Calculated properties

TaSe3 (space group P21/m) by r2SCAN+rVV10 -> √⟨u_a²⟩ of Ta at 298 K 0.078 Å, r.m.s. amplitude of vibration of tantalum parallel to the b axis at 298 K 0.073 Å, square root of the c-axis mean-square displacement (MSD) of Ta at 298 K 0.077 Å, √⟨u_a²⟩ of Se at 298 K 0.087 Å, r.m.s. amplitude of vibration of selenium parallel to the b axis at 298 K 0.081 Å, square root of the c-axis mean-square displacement (MSD) of Se at 298 K 0.087 Å
AgAlSe₂ (space group P3m1, trigonal) by r²SCAN -> vibrational Helmholtz free energy at 50 K 26 meV atom⁻¹, vibrational Helmholtz free energy at 100 K 19 meV atom⁻¹, vibrational Helmholtz free energy at 200 K -6 meV atom⁻¹, vibrational Helmholtz free energy at 298 K -43 meV atom⁻¹, vibrational Helmholtz free energy at 600 K -199 meV atom⁻¹, vibrational Helmholtz free energy at 1000 K -464 meV atom⁻¹